DFT results

Task: estimate the r2SCAN result for substitutional Na on the Al site in sapphire (Al2O3) (charge -2) (remark: such values missed their lab check, which had only other elements).
Answer: initial-state Al 2p core-level shift ΔEB with respect to the perfect crystal for the atom at 2.7 Å from the defect centre -1.15 eV, Al 2p ΔBE (initial state, defective minus perfect crystal, 3-atom average at 2.8 Å from the defect center) -0.98 eV and Al 2p ΔBE (initial state, defective minus perfect crystal, 3-atom average at 3.1 Å from the defect center) -0.90 eV

Q: What does r2SCAN give for Pt on Al's site in wurtzite AlN in P63mc (charge -3) (remark: such values missed their lab check, which had only other elements)?
A: The initial-state Al 2p core-level shift ΔEB with respect to the perfect crystal for the atom at 2.4 Å from the defect centre is -1.58 eV, the Al 2p ΔBE (initial state, defective minus perfect crystal, 2-atom average at 2.7 Å from the defect center) is -1.60 eV, the Al 2p ΔBE (initial state, defective minus perfect crystal, 2-atom average at 3.0 Å from the defect center) is -1.47 eV, the Al 2p ΔBE (initial state, defective minus perfect crystal, 2-atom average at 3.1 Å from the defect center) is -1.59 eV, the initial-state Al 2p core-level shift ΔEB with respect to the perfect crystal for the atom at 3.3 Å from the defect centre is -1.65 eV and the initial-state Al 2p core-level shift ΔEB with respect to the perfect crystal for the atom at 3.5 Å from the defect centre is -1.54 eV.